Simulation summary

[hybrid DFT (HSE06)] silicon, Cᵢ–S_Si center, charge +1, spin 1/2, about Cs symmetry, nucleus: Si with 4 Si at 2.35 Å, 5.43 Å from the atom with the most spin, mean of 2 alike (remark: the isotropic part lacks core polarization): weakest principal silicon-29 hyperfine coupling = -3.99 MHz, intermediate-magnitude principal value of the ²⁹Si hyperfine tensor = -4.35 MHz, ²⁹Si A-tensor eigenvalue of greatest magnitude = -7.66 MHz
[hybrid DFT (HSE06)] α-quartz SiO2 (P3221), Sb on Si's site, charge 0, spin 1/2, about C1 symmetry, nucleus: Si with 4 O at 1.60 to 1.63 Å, 3.08 Å from the atom with the most spin (remark: the isotropic part lacks core polarization): weakest principal silicon-29 hyperfine coupling = 9.01 MHz, intermediate-magnitude principal value of the ²⁹Si hyperfine tensor = 10.5 MHz, ²⁹Si A-tensor eigenvalue of greatest magnitude = 11.3 MHz
[hybrid DFT (HSE06)] β-Si3N4 (P63/m), N on Si's site, charge 0, spin 1/2, about C1 symmetry, nucleus: Si with 4 N at 1.71 to 1.77 Å, 2.63 Å from the atom with the most spin (remark: the isotropic part lacks core polarization): weakest principal silicon-29 hyperfine coupling = -27.8 MHz, intermediate-magnitude principal value of the ²⁹Si hyperfine tensor = -28.2 MHz, ²⁹Si A-tensor eigenvalue of greatest magnitude = -35.4 MHz
[hybrid DFT (HSE06)] 4H-silicon carbide, V_Si–V_C center, 4H polytype, charge +1, spin 3/2, on the hexagonal site of C and the hexagonal site of Si, about C3v symmetry, nucleus: Si with 4 C at 1.88 to 1.89 Å, 3.58 Å from the atom with the most spin, mean of 3 alike (remark: a state with opposed spins is lower; not HSE06's ground state; the isotropic part lacks core polarization): weakest principal silicon-29 hyperfine coupling = 0.51 MHz, intermediate-magnitude principal value of the ²⁹Si hyperfine tensor = 0.75 MHz, ²⁹Si A-tensor eigenvalue of greatest magnitude = 0.92 MHz